Calculated properties

With DFT (PBE), we obtain for GdZn₂ (space group P6/mmm) (pressurized to 3 GPa) a mean Fermi speed of 4.666 10⁵ m/s, a spin polarization around the Fermi energy of 16.15 % and a maximum local spin moment of 7.382 μ_B.